When Zn4BaO5 [No. 36] is calculated with r2SCAN meta-GGA, the atomic volume is 13.7 Å³/atom. When Nb4Sr6O15 [No. 2] is calculated with r2SCAN meta-GGA (remark: the magnetic order is undecided), the total magnetic moment per atom is 0.08 μ_B/atom. We ran derived from DFT (r²SCAN) on Ta7LuO19 [No. 188] and found that its r2SCAN mean-field band gap underlying one-shot GW is 3.81 eV. When Mo2LiO4 [No. 74] is calculated with r²SCAN+U, the shear modulus is 40 GPa and the modulus of elasticity is 105 GPa. When W2ScN5 [No. 15] is calculated with r2SCAN meta-GGA, the heat of formation is -0.77 eV per atom. When Na2AgCr2O8 [P-1] is calculated with r²SCAN+U, the atomic volume is 13.6 Å³/atom. When VCa2O3 [No. 164] is calculated with r²SCAN+U, the highest magnetic moment on any atom is 2.22 μB, the net magnetization is 0.00 T and the magnetic energy difference ΔE = E_other − EFM (lowest-energy other order) is -101 meV per magnetic atom. We ran PBEsol+DMFT at 600 K with a fixed double counting on L10 AlMn and found that its percentage of magnetic-ion-derived states at the poorer edge of the DMFT gap Eg, reported as 0 if Eg is zero or set by a wide band is 0.00 % and its mean persistent Mn moment (DMFT) is 2.60 μB.